Computed values

Crystal & System & Theory & Remark & ¹⁷O isotropic hfcc [MHz] & ¹⁷O hyperfine tensor eigenvalue closest to zero [MHz] & ¹⁷O hyperfine tensor eigenvalue of second-largest magnitude [MHz] & Oxygen-17 principal hyperfine parameter A of largest magnitude [MHz] \\
\hline
a-InGaZnO4 (low density, 5.24 g/cc) & O atom (neighbours Ga at 1.92 Å (which has 4 O), Zn at 1.98 Å (4 O), Zn at 2.04 Å (4 O), In at 2.24 Å (4 O); 3.11 Å from the defect) at an O vacancy (charge +1; the missing O was bonded to 1 In, 1 Ga and 1 Zn; nearest metals In at 2.3 Å, Zn at 2.6 Å, Zn at 2.8 Å, Ga at 2.9 Å and In at 3.1 Å) & r2SCAN & not checked against measurements; a learned potential made the glass; it may ionize in a larger cell; this form is never the stable one in HSE06 & -125 & -115 & -115 & -144 \\
amorphous mixed oxide of indium, gallium and zinc in the atomic proportions 3:2:1 & O atom (neighbours In at 2.07 Å (which has 4 O), In at 2.11 Å (5 O), In at 2.26 Å (6 O); 2.43 Å from the defect) at interstitial H (charge 0; as H on metal; nearest metals Ga at 1.9 Å, In at 2.4 Å, In at 2.5 Å, In at 2.6 Å and Ga at 2.9 Å) & LAK on r2SCAN geometries & a learned potential made the glass; this form is never the stable one in HSE06 & -22.3 & -10.7 & -11.2 & -44.9 \\
amorphous mixed oxide of indium, gallium and zinc in the atomic proportions 1:2:1 & O atom (neighbours Ga at 1.85 Å (which has 4 O), In at 2.12 Å (6 O), In at 2.13 Å (3 O); 3.08 Å from the defect) at an O vacancy (charge +1; the missing O was bonded to 1 In and 2 Ga; nearest metals In at 1.7 Å, Ga at 2.0 Å, Ga at 2.0 Å, Ga at 3.6 Å and Ga at 3.8 Å) & LAK on r2SCAN geometries & not checked against measurements; a learned potential made the glass; this form is never the stable one in HSE06 & -34.1 & -24.2 & -24.5 & -53.7 \\
amorphous Ga-Zn oxide (Ga:Zn = 2:1) & O atom (neighbours Ga at 1.88 Å (which has 4 O), Ga at 1.91 Å (4 O), Ga at 1.93 Å (3 O); 2.57 Å from the defect) at an O vacancy (charge +1; the missing O was bonded to 2 Ga and 1 Zn; nearest metals Zn at 1.9 Å, Ga at 1.9 Å, Ga at 2.5 Å, Ga at 3.1 Å and Ga at 3.2 Å) & r2SCAN & not checked against measurements; a learned potential made the glass; this form is never the stable one in HSE06 & -117 & -103 & -104 & -143 \\
amorphous mixed oxide of indium, gallium and zinc in the atomic proportions 1:3:2 & O atom (neighbours Ga at 1.90 Å (which has 3 O), Ga at 1.92 Å (5 O), Zn at 2.04 Å (4 O); 3.08 Å from the defect) at an O vacancy holding one H (charge 0; as H on metal; the missing O was bonded to 2 Ga and 1 Zn; nearest metals Ga at 1.6 Å, Ga at 1.9 Å, Zn at 2.2 Å, Ga at 3.2 Å and Ga at 3.3 Å) & r2SCAN & not checked against measurements; a learned potential made the glass; this form is never the stable one in HSE06 & -49.2 & -32.5 & -32.8 & -82.2 \\
amorphous In-Ga-Zn oxide (In:Ga:Zn = 1:1:2) & O atom (neighbours Ga at 1.80 Å (which has 3 O), Zn at 1.94 Å (4 O), Zn at 1.96 Å (4 O); 3.21 Å from the defect) at an O vacancy (charge +1; the missing O was bonded to 1 In, 1 Ga and 2 Zn; nearest metals Zn at 1.8 Å, Ga at 1.9 Å, In at 2.2 Å, Zn at 2.4 Å and In at 3.4 Å) & LAK on r2SCAN geometries & not checked against measurements; a learned potential made the glass; it may ionize in a larger cell; this form is never the stable one in HSE06 & -30.1 & -17.0 & -17.4 & -55.8 \\